Computed values

MnTaW$_6$Se$_{16}$(1 0 0) in Amm2, No. 38; r2SCAN+rVV10; surface formation energy 0.2 J m⁻²